First-principles data

Calculations on CuSeO4 in Cmcm (+1.5% uniaxial strain along [100], other dimensions held) with DFT (PBEsol) yield a mean nearest-neighbour (NN) spacing of 1.722 Å, a smallest first-neighbour distance of oxygen of 1.664 Å and a longest center-to-vertex distance in the O coordination polyhedron of 1.704 Å. Calculations on YPdGa2 in Cmmm with PET-OMAD-S (machine-learned potential) yield a polycrystalline shear modulus in the Voigt-Reuss-Hill approximation of 31.83 GPa and a Young's modulus (Voigt–Reuss–Hill average) of 85.69 GPa.